Simulation summary

Calculations on a P-43m copper niobium sulfide (110)/P-4m2 HgCdTe2 (100) [zincblende (110)] stack with r2SCAN+rVV10 with HSE06 band edges yield a valence band lineup (Cu3NbS4 measured from HgCdTe2) of -0.489 eV and a conduction band lineup (Cu3NbS4 measured from HgCdTe2) of 1.66 eV.
Calculations on Ru(0001) on TaC(110) (rock salt structure) with r2SCAN+rVV10 yield an interfacial work of separation of 5.15 J/m2, a work of adhesion (limited to the metal's work of cohesion) of 5.15 J/m2, a contact angle θ of 53.9 degrees and an interfacial separation of 2.04 Å.
Calculations on As-doped Al at 600 K with r2SCAN yield a grain boundary segregation free energy of -0.499 eV, a most negative segregation energy of -0.600 eV and a volume change per solute atom of 3.06 Å3.
With r2SCAN, we obtain for a TiZr/hafnium oxide gate stack (remark: a learned potential made the glass; this method failed a lab check: effective work function on HfO₂) a gate electrode EWF of 3.57 eV.
With r2SCAN+rVV10, we obtain for P-62m TaN(10-11) on F-43m ZnS(110) (remark: this method failed a lab check: work of separation) an interfacial work of separation of 1.58 J/m2.
Calculations on F-43m ZnSe(110) on I-4 ZnIn2Se4(100) with r2SCAN+rVV10 yield an interfacial work of separation of 0.262 J/m2, a minimum distance across the interface d_min of 2.41 Å and a dipole-induced potential shift at the interface of -0.506 eV.
With r2SCAN+rVV10 with HSE06 band edges, we obtain for P63/m Si3N4(10-10) on I-42d CuAlS2(101) a valence band lineup (Si3N4 measured from CuAlS2) of -1.16 eV and a conduction band lineup (Si3N4 measured from CuAlS2) of 1.49 eV.
Calculations on the F-43m zinc telluride (110)/P2/c scandium tantalate (110) interface with r2SCAN+rVV10 yield an interfacial work of separation of 0.366 J/m2, a minimum distance across the interface d_min of 1.97 Å and a dipole-induced potential shift at the interface of 0.654 eV.
Calculations on the Cmce gallium (111)/Fm-3m magnesium oxide (100) interface with r2SCAN+rVV10 (remark: this method failed a lab check: work of separation) yield an interfacial work of separation of 0.630 J/m2.
Calculations on the P4/nmm lanthanum oxyfluoride (100)/I-42d copper indium sulfide (110) interface with r2SCAN+rVV10 yield an interfacial work of separation of 1.22 J/m2, a minimum distance across the interface d_min of 2.01 Å and a dipole-induced potential shift at the interface of -2.67 eV.
Calculations on the P63/mmc tantalum disulfide (0001)/P4/mmm titanium aluminide (001) interface, fit 3 with r2SCAN+rVV10 yield an interfacial work of separation of 3.80 J/m2, a minimum distance across the interface d_min of 2.36 Å and a ΔΦ (TaS2 relative to TiAl) of 1.39 eV.
With r2SCAN, we obtain for AlGaSb2 (110) covered by titanium nitride a specific interfacial energy of 1.61 J/m2.
With r2SCAN+U, we obtain for Na2FeAlO4 (space group Pc) a compression modulus of 82 GPa.
With r2SCAN+rVV10 with HSE06 band edges, we obtain for a Fm-3m lead fluoride (110)/Fd-3m germanium (110) stack, fit 2 a valence band lineup (PbF2 measured from Ge) of -3.72 eV and a conduction band lineup (PbF2 measured from Ge) of 1.04 eV.
Calculations on Fm-3m Co2MnSi(111) on P63mc ZnS(0001)A [4H polytype] with r2SCAN+rVV10 yield a minimum distance across the interface d_min of 2.28 Å and a dipole-induced potential shift at the interface of -0.384 eV.
Calculations on gallium arsenide (110) covered by AuGa2 with r2SCAN with HSE06 band edges (remark: this method failed a lab check: a barrier's change between two contacts on one III–V crystal; this method failed a lab check: a barrier's change between two nitrides or other such compounds on Si or Ge) yield an electron Schottky barrier of 0.811 eV and a hole Schottky barrier of 0.414 eV.